DFT results

DFT (r2SCAN) run on Ru2RhCo (space group P2/m) finished: energy of formation = 0.22 eV/atom
r2SCAN+SOC run on trigonal SrMgAu2Al2 (space group P-3m1) finished: energy of formation = -0.66 eV/atom
DFT (r2SCAN) run on rhombohedral Cs3KH4S4 (space group R3m) finished: energy of formation = -0.91 eV/atom
vdW-DF-cx run on orthorhombic GeZr2TiO8 (space group Cmm2) (remark: doubtful: it includes the strain energy of another functional's geometry) finished: energy of formation = -3.00 eV/atom
hybrid DFT (HSE06) run on trigonal RuTeF (space group P3m1) (remark: doubtful: it includes the strain energy of another functional's geometry) finished: energy of formation = -0.64 eV/atom
rev-vdW-DF2 run on orthorhombic CaYZn4 (space group Immm) finished: energy of formation = -0.37 eV/atom
DFT-PBEsol run on NaIrF6 (space group R-3) (remark: doubtful: it relaxed to a cell whose proportions differ from the given one's by over 8%) finished: energy of formation = -1.88 eV/atom
TM run on orthorhombic Zr2NbSb (space group Ama2) (remark: doubtful: it includes the strain energy of another functional's geometry) finished: energy of formation = -0.44 eV/atom
MACE-MPA-0 (machine-learned potential) run on SrAg5 (space group F-43m) finished: energy of formation = -0.17 eV/atom
DFT-PBEsol run on hexagonal Hf5Zn (space group P-62m) finished: energy of formation = 0.00 eV/atom
mBEEF run on trigonal CsSiO6I (space group P312) finished: energy of formation = -1.62 eV/atom
SevenNet-l3i5 (machine-learned potential) run on orthorhombic LaNi2Ga5 (space group Immm) finished: energy of formation = -0.54 eV/atom